DFT (r2SCAN) gives one additional C atom incorporated in an amorphous Ta50C25N25 matrix (averaged over the simulated samples) (remark: not checked against measurements; a most stable site has a host atom moved to another place, and a lower one may have been missed; one hop may have a higher saddle; exchange with the host's own atoms wasn't searched, and may be easier; a learned potential made the glass) a zero-point correction to the activation energy of diffusion of -0.01 eV.

DFT (r2SCAN) predicts that one additional C atom incorporated in an amorphous W4N matrix (averaged over the simulated samples) (remark: not checked against measurements; the glass itself settled at a site, which makes this unsure; a cell of the glass isn't fully settled; the settled glass's own saddles weren't calculated, which makes the barrier unsure; a most stable site has a host atom moved to another place, and a lower one may have been missed; a learned potential made the glass) has a zero-point correction to the activation energy of diffusion of -0.02 eV.